Calculated properties

Formula	Case	Theory	Remark	Mo character at the bottom of the conduction band [%]	Exchange splitting of the conduction band minimum (minority minus majority spin) [eV]
SnO2 (P42/mnm) with Mo on 3.12% of the Sn sites (8.6×10²⁰ cm⁻³)	periodic array of neutral dopants, at the undoped r2SCAN lattice, no spin-orbit coupling	LAK on r2SCAN geometries	not checked against measurements	0.6	0.008